DFT results

LiPSr (R-3m) by PET-OMat-S (machine-learned potential) => lowest zone-center optical phonon frequency (negative if imaginary) 52.69 cm⁻¹, average lattice thermal conductivity at room temperature 4.734 W/(m·K), lattice thermal conductivity κ_⊥ (normal to c) at room temperature 5.681 W/(m·K), c-axis lattice thermal conductivity at room temperature 2.840 W/(m·K), mean phonon thermal conductivity κ_ph at room temperature, excluding phonon-isotope scattering 4.762 W/(m·K)
hexagonal diamond Si (P63/mmc), +1.5% biaxial strain parallel to (0001) by PBEsol => lowest zone-center optical phonon frequency (negative if imaginary) 94.52 cm⁻¹, average lattice thermal conductivity at room temperature 96.85 W/(m·K), lattice thermal conductivity κ_⊥ (normal to c) at room temperature 100.5 W/(m·K), c-axis lattice thermal conductivity at room temperature 89.62 W/(m·K), mean phonon thermal conductivity κ_ph at room temperature, excluding phonon-isotope scattering 101.4 W/(m·K) [experiment: unstrained Si (Fd-3m): thermal conductivity 150 W/(m K) (bulk), thermal conductivity 145 W/(m K); unstrained Si (diamond cubic, Fd-3m): thermal conductivity 150 W/(m K) (300 K)]
BrClGe (C2/m), at a pressure of 2 GPa by rVV10 => lowest zone-center optical phonon frequency (negative if imaginary) 50.09 cm⁻¹
HfPbSe3Te (P3m1) by r2SCAN+D3(BJ) => lowest zone-center optical phonon frequency (negative if imaginary) 17.47 cm⁻¹
Pd3PtW2 (Pmm2) by PET-OMAD-S (machine-learned potential) => lowest zone-center optical phonon frequency (negative if imaginary) 75.38 cm⁻¹
I6In2LuRb (R3) by MACE-MPA-0 (machine-learned potential) => lowest zone-center optical phonon frequency (negative if imaginary) 22.63 cm⁻¹
Br5Cs2KOZr (I4mm) by HSE06 => lowest zone-center optical phonon frequency (negative if imaginary) -28.11 cm⁻¹
CuS3Sn (R-3), ε_[0001] = -0.75%, uniaxial by r2SCAN+D3(BJ) => lowest zone-center optical phonon frequency (negative if imaginary) 66.24 cm⁻¹
SrCa3S4 (P4/mmm) by LDA => lowest zone-center optical phonon frequency (negative if imaginary) 73.70 cm⁻¹
HfMgO6Sc2 (R3) by r2SCAN => lowest zone-center optical phonon frequency (negative if imaginary) 176.0 cm⁻¹, orientationally averaged electronic relative permittivity ε_r,∞ 4.066, directionally averaged long-wavelength refractive index 2.016, Δn (n_e − n_o) -0.062
BCaNPt (P4/nmm) by r2SCAN => lowest zone-center optical phonon frequency (negative if imaginary) 106.9 cm⁻¹
Ge8SiC (Imm2), -2.4% biaxial strain in the (001) plane by PBEsol => lowest zone-center optical phonon frequency (negative if imaginary) 55.58 cm⁻¹
Cs2LiIrCl6 (P-3m1) by PBEsol => lowest zone-center optical phonon frequency (negative if imaginary) 40.66 cm⁻¹, orientationally averaged electronic relative permittivity ε_r,∞ 3.250, directionally averaged long-wavelength refractive index 1.803, Δn (n_e − n_o) 0.007
FePdPt2 (P4/mmm), ε_[110] = -0.75%, uniaxial by EAM (force field) => lowest zone-center optical phonon frequency (negative if imaginary) 110.2 cm⁻¹
beta-HfMo2O8 (C2/c), ε_[100] = +1.5%, uniaxial by HSE06 => lowest zone-center optical phonon frequency (negative if imaginary) 65.07 cm⁻¹
SrPtO3 (Imma), +1% biaxial strain in the (100) plane by r2SCAN => lowest zone-center optical phonon frequency (negative if imaginary) 98.75 cm⁻¹